DFT results

Formula  Symmetry  Theory  V/N [Å³/atom]
Pt4Rh4W  I4/mmm  r2SCAN  14.6